monoclinic PbYTaO6 (P2_1/c, monoclinic)
functional: DFT (r2SCAN)
computed band gap: 2.08 eV

rhombohedral CaZrO3 (calcium zirconate) (R-3, rhombohedral)
functional: DD-RSH-CAM with spin-orbit coupling
computed excess of the least direct gap over the band gap by DD-RSH-CAM: 0.02 eV

junction between InGaAs (In fraction 0.125) and AlGaAs (Al fraction 0.5) grown on GaAs(001)
functional: HSE06+SOC
electron barrier from the first layer into the second: 0.519 eV
hole barrier from the first layer into the second: 0.348 eV
computed first layer's gap: 1.09 eV
computed second layer's gap: 1.96 eV

GaPt on amorphous Al2O3
functional: DFT (r2SCAN)
remark: a learned potential made the glass; this method failed a lab check: effective work function on HfO₂
effective work function: 4.33 eV

Ti(0001) on AlF3(01−12) (rhombohedral trifluoride structure)
functional: r²SCAN+rVV10 with HSE06 band edges
electron barrier: 2.97 eV

Ti3Al(0001)/BiTi8O7(010)
functional: r²SCAN+rVV10
work of separation: 2.97 J/m²
shortest distance across: 2.20 Å
contact potential: 0.929 eV

orthorhombic Zr3P (Cmcm, orthorhombic), (021) facet
functional: DFT (r2SCAN)
work function: 3.65 eV

In(001)/BaZrO3(100)
functional: r²SCAN+rVV10
remark: this method failed a lab check: work of separation
work of separation: 0.651 J/m²

LiCl(100) deposited on cubic C(100)
functional: r²SCAN+rVV10 with HSE06 band edges
valence offset (film less substrate): -1.57 eV
conduction offset (film less substrate): 1.02 eV

Pt(110)/Ru5Si3(110)
functional: r²SCAN+rVV10
work of separation: 5.22 J/m²
shortest distance across: 2.22 Å
contact potential: 0.723 eV

Fm-3m LaS(100) on Fm-3m SrS(100)
functional: r²SCAN+rVV10 with HSE06 band edges
remark: this method failed a lab check: a barrier's change between two metals on one substrate
electron barrier: 0.340 eV
hole barrier: 3.08 eV

ZrSi2(001)/Nb2O5(100)
functional: r²SCAN+rVV10
shortest distance across: 1.71 Å
interface dipole: -0.650 eV